{"formula": "Ni2PdPtSi4", "sg": "Pm", "xc": "PBEsol", "shortest Pt nearest-neighbour distance [Å]": 2.407, "longest center-to-vertex distance in the Pt coordination polyhedron [Å]": 2.832}
{"formula": "Zr2TiPtSi4", "sg": "Pm", "xc": "r²SCAN", "shortest Pt nearest-neighbour distance [Å]": 2.412, "longest center-to-vertex distance in the Pt coordination polyhedron [Å]": 2.625}
{"formula": "PtTi2ZrSi4", "sg": "Pm", "xc": "PBEsol", "shortest Pt nearest-neighbour distance [Å]": 2.449, "longest center-to-vertex distance in the Pt coordination polyhedron [Å]": 2.846}